First-principles data

Formula	System	Theory	Remark	Reaction enthalpy at 298 K [kJ/mol]
Ru(cymene)(chd) + CH3 → Ru(cyclo[C(C(CH3)2)CHCHC(CH3)CHCH])(chd) + CH4 (gas-phase abstraction)	chd: 1,3-cyclohexadiene, cymene: p-cymene	PW6B95-D3(BJ)//ωB97X-D3(BJ)	the same calculation in ωB97M-V missed its lab check on transition metals' reaction enthalpies	-84.2